DFT results

Si on Hf's site near the interface of monoclinic HfO2(001) on amorphous SiO2, depth 0.4 Å into m-HfO$_{2}$ measured from interface 2, 7 O neighbours | TASK (remark: one site in one model; a metastable level in HSE06; includes a wider rearrangement of the stack; involves a charge at which the stack's own anions bond to each other; the same calculation in HSE06 missed its lab check) | E$_{t}$ − E$_{V}$ (+2/+1, m-HfO$_{2}$): 0.56 eV